Computed values

Formula	Space group	Case	expt.	Functional	Result
O3-NaCoO2	R-3m, No. 166	chlorine on the oxygen site (ClO), 7.14% Cl	-	DFT-PBE	M_tot per cell 1 μB; max. atomic spin moment ms 0.266 μB
ilmenite MgSnO3	-	-	-	DFT-PBEsol	ε∞ (isotropic average) 3.869; static refractive index n(0) averaged over directions 1.967; birefringence (ne − no) -0.093
SnSSe	P3m1	-	-	PET-MAD-S 1.6+D3(BJ) (machine-learned potential)	cell volume per atom 24.5 Å^3/atom
HfCl4	P2/c, No. 13	-	formation enthalpy -237 kcal/mol (298 K)	r²SCAN+rVV10	E_form -2.17 eV/atom
Ir2AgCu2Al5	Cm, No. 8	neutral vacant aluminum site (VAl) (next to 2 Ag, 2 Al, 3 Cu and 3 Ir), 30-atom cell, from the pure elements	-	DFT-PBE	formation enthalpy 2.06 eV
TiNbAlC	P-3m1, No. 164	neutral vacant titanium site (VTi), 32-atom cell	-	DFT-PBEsol	electronic DOS in a window of about ±0.4 eV centered on the Fermi energy 0.554 states/eV per atom
HfSnS4	Imma, No. 74	-	-	PBE0@PBE	computed electronic band gap 1.84 eV
Cd2SSe	P4/nmm	(100) surface, 8.0 Å film	-	PET-OMat-S (machine-learned potential)	E_surf 0.16 J/m2